Calculated properties

PET-OMat-S (machine-learned potential) gives Ag3Ti3Hf3Hg2Mg (Cmm2, #35) (+0.5% uniaxial deformation along [010]) a volume of 20 Å³/atom.
PBEsol gives InGa2Sc3N6 (Amm2) (-2% biaxial strain in the (001) plane) a volume of 12 Å³/atom.
LDA predicts that ZnHgS2 (P6_3mc, #186) has a lowest optical phonon at the zone centre (negative if imaginary) of 24.27 cm⁻¹.
MACE-MPA-0 (machine-learned potential) predicts that δ-UGd6O12 has an elastic constant C44 of 54.73 GPa, a Poisson's ratio (Hill average) of 0.324, a longitudinal speed of sound in a polycrystal of 5.047 km/s, a transverse speed of sound in a polycrystal of 2.577 km/s and an elastic Debye temperature of 348.9 K.